First-principles data

BeCu2Br4 (beryllium copper bromide) (I-42m, tetragonal) by PBEsol+D3(BJ) -> average electron effective mass 0.23 m_e
magnesium metagermanate (MgGeO3) (R32, rhombohedral) by DFT (r2SCAN) -> wavenumber of the lowest-lying optical phonon at the Brillouin zone centre (negative if imaginary) 217.3 cm^-1, κl,avg (300 K) 16.02 W/m·K, lattice thermal conductivity perpendicular to the c axis at 300 K 14.83 W/m·K, c-axis phonon thermal conductivity κph at T = 300 K 18.39 W/m·K, isotropic average of the lattice thermal conductivity tensor at 300 K in the absence of isotopic disorder 16.37 W/m·K
intermetallic HfZrMoRh (P4mm, tetragonal) by DFT (r2SCAN) -> ab-plane electron-phonon resistivity at 300 K 25.54 uOhm cm, phonon resistivity ρph parallel to c at T = 300 K 28.71 uOhm cm, electron-phonon interaction constant lambda 0.493, electronic mean free path at T = 300 K 5.540 nm
In2Al3P4Sb (R3m, rhombohedral), +2% isotropic strain within the (11-20) plane by DSH -> calculated lowest direct band-gap energy E_dir 0.956 eV